DFT results

## the aqueous cleavage of the Si-O bond of Si(OSiH3)F2-OSiH3 (a cluster model of SiO2) by F⁻ with NH4⁺, 3 further explicit waters, etchant at 1 mol/L, its parts already together, associative path
LC-ωPBE-D3(BJ)/SMD//B3LYP-D4 results
remark: this method missed its lab check
ΔG of adduct intermediate IM4 with respect to the separate reactants at 25 °C: 36.1 kJ/mol
product-complex free energy at 25 °C, referenced to the free reactants: 4.6 kJ/mol

## gaseous YEtCl2, name: dichloro(ethyl)yttrium
binary-encounter-Bethe (BEB) theory on Hartree-Fock orbitals with an ωB97M-V threshold results
remark: not checked against measurements; Hartree-Fock's electronic state may differ from DFT's
total electron impact ionisation cross-section at 70 eV: 15.9 Å²
total electron impact ionisation cross-section at 100 eV: 15.3 Å²
total electron impact ionisation cross-section at 200 eV: 11.9 Å²
total electron impact ionisation cross-section at 500 eV: 6.88 Å²
total electron impact ionisation cross-section at 1000 eV: 4.14 Å²

## a 4-atom Cu cluster on bare monoclinic HfO2(-111), unreacted with the surface
HSE06+D3(BJ)//r²SCAN+rVV10 results
remark: the same calculation in r2SCAN+rVV10 missed its lab check
energy of the heaped or upright form less the flat-lying form: 0.20 eV

## Ge(111) surface with each topmost Ge atom bonded to one H atom, etch step (*Ge)3GeH + CF2(g) → (*Ge)2GeH-CF2-*Ge (CF2 inserting into the Ge-Ge back bond), lateral cell size: 1.25 nm²
r²SCAN+rVV10 results
remark: not checked against measurements
initial-state adsorption energy E_ad (negative for binding): -0.14 eV
ΔE_rxn from isolated reactants to product: -0.99 eV

## amorphous InGaZnO4 (a-InGaZnO4), In atom (with a share of the trapped electrons; neighbours O at 2.11, 2.15, 2.18, 2.35 and 2.38 Å; nearest metal Zn at 2.71 Å; 1.97 Å from the defect) at an O vacancy (charge 0; the missing O was bonded to 3 In and 1 Zn; nearest metals Zn at 1.6 Å, In at 2.0 Å, In at 2.3 Å, In at 2.5 Å and Zn at 3.0 Å)
DFT-r2SCAN results
remark: such values missed their lab check, which had only other elements; a learned potential made the glass
indium-115 quadrupolar coupling C_Q: -148 MHz
asymmetry parameter η of the electric field gradient tensor: 0.46

## InMe3 adsorbed on Si(100)-(2×1), with one F on each dimer atom, molecularly adsorbed at 0.85 per nm²
rev-vdW-DF2//r²SCAN+rVV10 results
remark: not checked against measurements; at best metastable, as a reacted form is lower in r2SCAN+rVV10
adsorption energy (negative if bound): -0.35 eV

## α-quartz SiO2 (space group P3221), Sn on Si's site next to interstitial F, charge 0, spin 1/2, about C1 symmetry
DFT-HSE06 results
remark: HSE06, which gave the structure, may spread the hole too far
total fluorine spin population: 0.26 electrons
total oxygen spin population: 0.75 electrons
total silicon spin population: 0.00 electrons
total tin spin population: -0.01 electrons

## product complex of the gas-phase reaction Hf(N(CH3)2)4 + SiH3NHSiH3 → Hf(N(SiH3)2)(N(CH3)2)3 + HN(CH3)2, singlet; second reactant: a molecular model of an imide bridge; surface modeled: silicon nitride
ωB97X-D3(BJ) results
H–N distance (bond formed in the reaction): 1.02 angstrom
MBO(H–N) for the bond formed during the reaction: 0.93